Computed values

PBEsol run on Cu₂Zn [I4/mmm], on the lattice of MgCu2 finished: calculated band gap = 0.00 eV
LAK run on AlLa₂O₆Sc [P4/mbm] (remark: doubtful: it includes the strain energy of another functional's geometry) finished: formation energy = -3.73 eV/atom
PW91 run on CaCu₄Lu₂Zr [R-3m] finished: density of states within about 0.2 eV of the Fermi level = 0.759 states/eV per atom
PBE run on RuCo [Cmmm] finished: formation energy = 0.38 eV/atom
PET-OMAD-S+D3(BJ) (machine-learned potential) run on tetragonal sodium niobate [P4/mbm], -0.5% biaxial strain in the (100) plane finished: energy relative to the unstrained cell = 0.635 meV/atom, mean in-plane stress, positive in tension = -1.804 GPa
PBEsol run on ZnAl₂O₄ (zinc aluminate) [I4/mmm] finished: density = 4.166 g/cm³, mean distance to the nearest neighbour = 1.775 Å, lattice constant a = 3.793 Å, lattice constant c = 10.16 Å, mean distance from the Al site to its first shell of neighbours = 1.684 Å [experimental value: ZnAl2O4 (spinel, Fd-3m): density 4.59 g/cm³ (X-ray density)]
PBE run on F₆LuY [P2/m] finished: electron effective mass = 0.54 m_e
SevenNet-0 (machine-learned potential) run on AuCK₅O [R3m] finished: formation energy = -0.02 eV/atom